DFT results

At the r2SCAN meta-GGA level, tetragonal ordered CaMo0.5W0.5O4 [I-4] ((1,1) superlattice) (remark: doubtful) shows a hole eff. mass (directional harmonic avg.) of 2.163 m_0.
According to BLYP, rhombohedral Al2AgCuO4 [R-3m] ((1,1) superlattice) (remark: doubtful) has a hole eff. mass (directional harmonic avg.) of 1.378 m_0.